DFT-PBEsol gives Ti2TaVGe2Si6 [C2] (-2% uniaxial strain along [010]) a distance from silicon to the furthest atom in its first coordination sphere of 3.249 Å and an average lateral strain of 0.201 %.
DFT-PBEsol predicts that GeSiO4 [Cmmm] has a distance from silicon to the furthest atom in its first coordination sphere of 1.800 Å.
DFT-PBEsol predicts that SnSi3O8 [Immm] (-1.5% biaxial strain in the (010) plane) has a distance from silicon to the furthest atom in its first coordination sphere of 1.927 Å.
DFT-r2SCAN predicts that HfPt3Si4 [Pm] (+2.4% uniaxial strain along [100]) has a distance from silicon to the furthest atom in its first coordination sphere of 2.874 Å and an average lateral strain of -0.906 %.
DFT-PBEsol predicts that PbSiZr2 [Pmn21] (-1% strain applied along the [010] axis) has a distance from silicon to the furthest atom in its first coordination sphere of 2.834 Å and an average lateral strain of 0.316 %.
DFT-PBE predicts that Ge3O8Si [C2] (-1.6% isotropic strain within the (010) plane) has a distance from silicon to the furthest atom in its first coordination sphere of 1.636 Å and an out-of-plane strain ε⊥ for the (010) orientation of 0.667 %.
DFT-PBE gives HfSi4Ti3 [Pm] (+3% strain applied along the [010] axis) a distance from silicon to the furthest atom in its first coordination sphere of 2.833 Å and an average lateral strain of -0.822 %.
DFT-PBE predicts that GeO7Sc2Si [Cm] (+0.8% isotropic strain within the (010) plane) has a distance from silicon to the furthest atom in its first coordination sphere of 1.667 Å and an out-of-plane strain ε⊥ for the (010) orientation of -0.851 %.
DFT-PBE predicts that SiO2 [C2] (-1.5% biaxial strain in the (001) plane) has a distance from silicon to the furthest atom in its first coordination sphere of 1.648 Å and an out-of-plane strain ε⊥ for the (001) orientation of 1.119 %.
DFT-PBE predicts that RuCoNi2Si8 [P2/m] (-4.5% biaxial strain in the (001) plane) has a distance from silicon to the furthest atom in its first coordination sphere of 3.065 Å and an out-of-plane strain ε⊥ for the (001) orientation of 5.458 %.
DFT-PBEsol gives SiSn [Imm2] (-1% strain applied along the [100] axis) a distance from silicon to the furthest atom in its first coordination sphere of 2.601 Å and an average lateral strain of 0.225 %.
DFT-PBEsol predicts that HfNiSi2 [Pmm2] (20 GPa) has a distance from silicon to the furthest atom in its first coordination sphere of 2.933 Å and a change in cell volume of -10.63 %.
DFT-PBE gives HfO8SiTi2 [C2/m] (+1% isotropic strain within the (001) plane) a distance from silicon to the furthest atom in its first coordination sphere of 1.924 Å and an out-of-plane strain ε⊥ for the (001) orientation of -1.077 %.
DFT-PBE predicts that GePdPtSi [Pmn21] (+1% strain applied along the [001] axis) has a distance from silicon to the furthest atom in its first coordination sphere of 2.608 Å and an average lateral strain of -0.349 %.
DFT-r2SCAN predicts that Si4Ti2VZr [Pmmm] (3 GPa) has a distance from silicon to the furthest atom in its first coordination sphere of 2.938 Å and a change in cell volume of -2.153 %.
DFT-PBE gives Ge3N8Si3 [Pm] (+1% strain applied along the [100] axis) a distance from silicon to the furthest atom in its first coordination sphere of 1.796 Å and an average lateral strain of -0.274 %.
DFT-PBEsol predicts that orthorhombic NiSi [Pnma] (-1.6% isotropic strain within the (001) plane) has a distance from silicon to the furthest atom in its first coordination sphere of 2.619 Å and an out-of-plane strain ε⊥ for the (001) orientation of 1.714 %.
DFT-r2SCAN predicts that O6Si2SnZn [C2/c] (+1.5% isotropic strain within the (100) plane) has a distance from silicon to the furthest atom in its first coordination sphere of 1.647 Å and an out-of-plane strain ε⊥ for the (100) orientation of -1.002 %.
DFT-PBEsol gives Na2O3Si [Cmc21] (+1.2% isotropic strain within the (010) plane) a distance from silicon to the furthest atom in its first coordination sphere of 1.695 Å and an out-of-plane strain ε⊥ for the (010) orientation of -0.979 %.
DFT-PBE predicts that Ni3Pd2Pt3Si4 [Pm] (+1.5% strain applied along the [001] axis) has a distance from silicon to the furthest atom in its first coordination sphere of 2.788 Å and an average lateral strain of -0.543 %.
DFT-PBEsol gives GeSi3W2 [Cmmm] (7.5 GPa) a distance from silicon to the furthest atom in its first coordination sphere of 2.643 Å and a change in cell volume of -3.115 %.
DFT-PBE gives InO7ScSi2 [C2] (+3% strain applied along the [010] axis) a distance from silicon to the furthest atom in its first coordination sphere of 1.658 Å and an average lateral strain of -0.959 %.
DFT-PBEsol gives MgO4SiZn [I212121] (+1.5% strain applied along the [010] axis) a distance from silicon to the furthest atom in its first coordination sphere of 1.651 Å and an average lateral strain of -0.508 %.
DFT-PBE gives GeO8SiSn2 [Imm2] a distance from silicon to the furthest atom in its first coordination sphere of 1.984 Å.
DFT-PBE gives O8SiSn3 [Pmmm] (-2% isotropic strain within the (010) plane) a distance from silicon to the furthest atom in its first coordination sphere of 1.911 Å and an out-of-plane strain ε⊥ for the (010) orientation of 0.854 %.
DFT (LDA) predicts that Fe2Sc3Si3 [Cmcm] has a distance from silicon to the furthest atom in its first coordination sphere of 3.019 Å.
DFT-PBE predicts that GeN4Si2 [Pm] (-2% strain applied along the [001] axis) has a distance from silicon to the furthest atom in its first coordination sphere of 1.788 Å and an average lateral strain of 0.590 %.
DFT-PBEsol gives CrB-type CaSi [Cmcm] (2 GPa) a distance from silicon to the furthest atom in its first coordination sphere of 2.413 Å and a change in cell volume of -3.256 %.
DFT-PBEsol predicts that GeO8Si3 [Immm] (-1.5% strain applied along the [010] axis) has a distance from silicon to the furthest atom in its first coordination sphere of 1.858 Å and an average lateral strain of 0.182 %.
DFT-r2SCAN gives GeSi3 [P2/m] (-0.8% isotropic strain within the (100) plane) a distance from silicon to the furthest atom in its first coordination sphere of 2.381 Å and an out-of-plane strain ε⊥ for the (100) orientation of 0.324 %.
DFT-r2SCAN gives Ni4SiSn3 [Pm] (+3% isotropic strain within the (010) plane) a distance from silicon to the furthest atom in its first coordination sphere of 2.499 Å and an out-of-plane strain ε⊥ for the (010) orientation of -4.343 %.
DFT-r2SCAN gives Ge5N8Si [Pm] (-0.75% isotropic strain within the (010) plane) a distance from silicon to the furthest atom in its first coordination sphere of 1.777 Å and an out-of-plane strain ε⊥ for the (010) orientation of 0.335 %.